Calculated properties

According to PBEsol, As on the Si site (As_Si) (next to 3 Hf and 6 Pt) in Hf3Pt4Si4 (space group No. 12) (1 in 12) has a density of states within about 0.4 eV of the Fermi level of 0.335 states/eV per atom.
At the r²SCAN+SOC level, Al on the Ge site (Al_Ge) (9-fold site) in Pd3Ni4Ge4 (space group No. 44) (1 in 12) shows a density of states within about 0.4 eV of the Fermi level of 0.423 states/eV per atom.
At the r²SCAN+rVV10 level, a neutral Co-on-B antisite (Co_B) in Ti3Co5B2 (space group No. 127) (40-atom cell) shows a density of states within about 0.4 eV of the Fermi level of 0.497 states/eV per atom.
According to PBEsol, Al on the B site (Al_B) in Mg2B (space group No. 164) (1 in 18) has a density of states within about 0.4 eV of the Fermi level of 0.328 states/eV per atom.
According to PBEsol, V7Ir (space group No. 139) has a density of states within about 0.4 eV of the Fermi level of 0.960 states/eV per atom.
At the TASK level, Mo2Zn9Al3 (space group P-3m1) shows a density of states within about 0.4 eV of the Fermi level of 0.244 states/eV per atom.
At the HSE06 level, Y3CuO (space group No. 63) shows a density of states within about 0.4 eV of the Fermi level of 0.625 states/eV per atom.
At the PBEsol level, Al2NAs (space group P3m1) shows a density of states within about 0.4 eV of the Fermi level of 0.114 states/eV per atom.
At the LDA level, Rb2MoWCl12 (space group No. 166) shows a density of states within about 0.4 eV of the Fermi level of 0.617 states/eV per atom, a spin polarisation near the Fermi level of 47.93 % and a largest spin moment on one atom of 0.920 μB.
At the HSE06 level, Y4Ni3Bi8 (space group No. 115) shows a density of states within about 0.4 eV of the Fermi level of 0.443 states/eV per atom.
At the SOGGA level, rock salt indium monotelluride shows a density of states within about 0.4 eV of the Fermi level of 0.417 states/eV per atom.
At the HSE06 level, an atomically thin sheet of HfTiVSe6 shows a density of states within about 0.4 eV of the Fermi level of 0.204 states/eV per atom, a spin polarisation near the Fermi level of 39.09 % and a largest spin moment on one atom of 1.702 μB.
According to AM05, Ti3AgCu4 (space group No. 25) has a density of states within about 0.4 eV of the Fermi level of 0.815 states/eV per atom.
According to r²SCAN+rVV10, Fe3Co (space group Cmmm) has a density of states within about 0.4 eV of the Fermi level of 0.449 states/eV per atom, a spin polarisation near the Fermi level of -40.56 % and a largest spin moment on one atom of 2.874 μB.
At the PBEsol level, a neutral Ru interstitial in CaRuB (space group P4/nmm) (24-atom cell) shows a density of states within about 0.4 eV of the Fermi level of 0.611 states/eV per atom.
According to r²SCAN, Fe11CoNi4 (space group C2/m) has a density of states within about 0.4 eV of the Fermi level of 0.659 states/eV per atom, a spin polarisation near the Fermi level of -58.66 % and a largest spin moment on one atom of 2.907 μB.
At the r²SCAN level, Cr on the Al site (Cr_Al) in FeSi-type PdAl (1 in 16) shows a density of states within about 0.4 eV of the Fermi level of 0.317 states/eV per atom, a spin polarisation near the Fermi level of 18.36 %, a net spin moment of the cell of 2.907 μB and a largest spin moment on one atom of 3.524 μB.
At the OFR2 level, YPt3Ni2 (space group P6/mmm) shows a density of states within about 0.4 eV of the Fermi level of 0.860 states/eV per atom.
According to vdW-DF2, Sn on the Ge site (Sn_Ge) in Mg3IrGa3Ge2 (space group No. 157) (1 in 6) has a density of states within about 0.4 eV of the Fermi level of 0.333 states/eV per atom.
At the SOGGA level, Sc on the Zr site (Sc_Zr) in HfZrCu2Sn4 (space group No. 99) (1 in 4) shows a density of states within about 0.4 eV of the Fermi level of 0.424 states/eV per atom.
At the AM05 level, Si6C (space group No. 160) shows a density of states within about 0.4 eV of the Fermi level of 0.097 states/eV per atom.
At the r²SCAN level, Ti2VAu (space group No. 131) shows a density of states within about 0.4 eV of the Fermi level of 0.956 states/eV per atom.
According to HSE06, a neutral vacancy on the Ti sublattice (V_Ti) in Ti2FeRh5B2 (space group No. 127) (40-atom cell) has a density of states within about 0.4 eV of the Fermi level of 0.229 states/eV per atom and a largest spin moment on one atom of 3.728 μB.
At the PBEsol level, Y3Au2Ga (space group No. 123) shows a density of states within about 0.4 eV of the Fermi level of 0.662 states/eV per atom.
According to r²SCAN, Zr on the Tm site (Zr_Tm) in NaTmS2 (space group No. 166) (25% Zr) has a density of states within about 0.4 eV of the Fermi level of 0.340 states/eV per atom, a spin polarisation near the Fermi level of -93.86 %, a net spin moment of the cell of 5 μB and a largest spin moment on one atom of 1.609 μB.
According to PBEsol, the neutral O interstitial (O_i) in ordered Hf3.5Zr0.5N3 (space group No. 6) (28-atom cell) has a density of states within about 0.4 eV of the Fermi level of 0.334 states/eV per atom.
According to BEEF-vdW, Sr2TiOsO6 (space group No. 225) has a density of states within about 0.4 eV of the Fermi level of 0.454 states/eV per atom.
According to LDA, a neutral Y-on-Sn antisite in Y6CoSn2 (space group P31m) (27-atom cell) has a density of states within about 0.4 eV of the Fermi level of 1.153 states/eV per atom.
At the HISS level, MoSi2-type Ti2Pd (space group No. 139) shows a density of states within about 0.4 eV of the Fermi level of 0.486 states/eV per atom.
According to MS-PBEl, a neutral vacancy on the S sublattice (V_S) (next to 4 Rh) in Rh5NiS8 (space group No. 119) (28-atom cell) has a density of states within about 0.4 eV of the Fermi level of 0.582 states/eV per atom.
According to GAM, Sb substituting for Nb in NbMo2CrN4 (space group P3m1) (1 in 4) has a density of states within about 0.4 eV of the Fermi level of 0.517 states/eV per atom.
According to HSE06, a neutral vacancy on the N sublattice (V_N) (site 2 of 4) in Zr4NbCN4 (space group No. 160) (30-atom cell) has a density of states within about 0.4 eV of the Fermi level of 0.304 states/eV per atom.